Task: estimate the hybrid DFT (HSE06) result for GdAlF$_{6}$ (Fm-3m).
Answer: computed band gap 9.4 eV